Task: estimate the r2SCAN result for Ca3LaTl4 [R-3m].
Answer: Fermi-level density of states g(E_F) in the presence of SOC 0.65 per eV per atom

Q: What does r2SCAN give for MgCoRuSn [F-43m]?
A: The Fermi-level density of states g(E_F) in the presence of SOC is 0.29 per eV per atom.